- monoclinic HfO2 (P21/c), interstitial Ta, net spin 0 μB at charge +5 and 1 μB at charge +4: HISS (remark: the same atoms are lower as another defect; an unsure charge correction) mass-weighted displacement ΔQ between the charge states (+5/+4) 2.16 amu^½ Å, largest displacement of an atom between the charge states (+5/+4) 0.10 Å
- gas-phase dissociation Zn(NHtBu)2 → Zn(NHtBu) + NHtBu: B2GP-PLYP-D3(BJ)//ωB97X-D3(BJ) (remark: not checked against measurements) bond dissociation energy at 0 K 3.43 eV
- α-cristobalite SiO2(101) with 4.9 Q³ silanols/nm², O atom (in C4H10AlO; bonded to C and Al; accepting an H bond from O) of the adsorbed product of the step O-H* + AlMe2(OiPr) → O-AlMe(OiPr)* + CH4, adsorbed at an areal density of 0.61/nm²: r2SCAN ΔSCF on r2SCAN+rVV10 geometries (remark: not checked against measurements; the product may have lower forms) core-level O 1s binding-energy shift (relative to O bonded to C and Al in gaseous AlMe2(OiPr)) -0.06 eV, initial-state part of the O 1s shift (relative to O bonded to C and Al in gaseous AlMe2(OiPr)) 0.55 eV, final-state (screening) part of the O 1s shift (relative to O bonded to C and Al in gaseous AlMe2(OiPr)) -0.61 eV
- reaction NH3* + O* → NH2* + OH* on Ru(0001) precovered with 11.8 O per nm², in-plane cell area 1.02 nm²: rev-vdW-DF2 N-H distance in the transition state (breaking bond) 2.00 Å, H-O distance in the transition state (forming bond) 0.99 Å, magnitude of the transition state's imaginary frequency (rigid slab) 212 cm-1, net Bader charge on the adsorbate in the transition state -0.63 e, zero-point correction to the forward barrier -0.08 eV
- pseudomorphic Os on Ni(100): r2SCAN+rVV10 (remark: this method missed its lab check on wetting; the program warned about an electronic state) energy per atom to bury the first monolayer under the substrate's top layer -0.13 eV
- a-InGaZnO (In:Ga:Zn = 1:1:4), O atom (bonded to 1 Ga and 3 Zn; 3.62 Å from the defect) at interstitial H (charge +1; as a hydroxyl; nearest metals Zn at 2.3 Å, Zn at 2.4 Å, Zn at 2.4 Å, In at 2.5 Å and Zn at 2.6 Å): HSE06 on r2SCAN geometries (remark: such values missed their lab check; a learned potential made the glass; includes a lasting rearrangement of the glass) quadrupole coupling C_Q of ¹⁷O -1.71 MHz
- gas-phase reaction e + RuI(CO)2 → Ru(CO)2 + I⁺ + 2e: B2GP-PLYP-D3(BJ)//ωB97X-D3(BJ) (remark: not checked against measurements; includes a large, rough spin-orbit shift) thermochemical threshold energy at 0 K 12.94 eV
- gaseous ZnMe(tBu), name: (tert-butyl)(methyl)zinc: ωB97M-V//ωB97X-D3(BJ) (remark: more diffuse functions might bind the anion more; the ion is at best metastable) Zn 4s share of the extra electron's orbital in the relaxed anion 30 %, C 2p share of the extra electron's orbital in the relaxed anion 12 %, C 2s share of the extra electron's orbital in the relaxed anion 6 %, share of the extra electron's orbital in the relaxed anion that lies outside the free atoms' occupied shells 48 %, root-mean-square radius of the extra electron's orbital in the relaxed anion 3.0 Å